First-principles data

Task: estimate the transition-state theory with Eckart tunneling on PW6B95-D3(BJ)//ωB97X-D3(BJ) result for the gas-phase ligand exchange Ru(dmpd)2 + AlH3 → RuH(dmpd) + AlH2(dmpd) (dmpd: 2,4-dimethylpentadienyl) (remark: not checked against measurements; in ωB97M-V at 300 °C it's limited by the products' separation, so only an upper bound; one step's saddle wasn't found in DFT).
Answer: log10 of the rate constant in cm³ molecule⁻¹ s⁻¹ (100 °C, high-pressure limit) -29.4, log10 of the rate constant in cm³ molecule⁻¹ s⁻¹ (200 °C, high-pressure limit) -24.4, log10 of the rate constant in cm³ molecule⁻¹ s⁻¹ (300 °C, high-pressure limit) -21.1 and log10 of the rate constant in cm³ molecule⁻¹ s⁻¹ (400 °C, high-pressure limit) -18.7

Task: estimate the LAK on r2SCAN geometries result for a Ga atom (bonded to 5 O; 3.69 Å from the defect) at an O vacancy (charge +2; the missing O was bonded to 3 Ga; nearest metals Ga at 2.0 Å, Ga at 2.1 Å, Ga at 2.7 Å, Ga at 3.0 Å and Ga at 3.0 Å) in non-crystalline Ga2O3 (remark: such values missed their lab check; a learned potential made the glass).
Answer: quadrupole coupling C_Q of ⁷¹Ga 19.6 MHz

Q: What does r2SCAN+rVV10 give for BaTiO3 in its perovskite form (Cm phase under +2% (111) epitaxial strain) (remark: not checked against measurements)?
A: The strain energy relative to the stress-free cell is 45.0 meV per formula unit and the mean in-plane stress (positive if tensile) is 5.3 GPa.

Q: What does ωB97M-V//ωB97X-D3(BJ) give for the gas-phase ion-pair dissociation e⁻ + IrFCl2 → IrCl2⁺ + F⁻ + e⁻ (remark: not checked against measurements)?
A: The thermochemical threshold energy at 0 K is 9.87 eV.